First-principles data

At the HISS level, a platinum dopant on a silicon site in hexagonal pentaniobium trisilicide (16.7% Pt) shows a density of states N(E) averaged over approximately E<sub>F</sub> ± 0.4 eV of 0.403 states/eV per atom.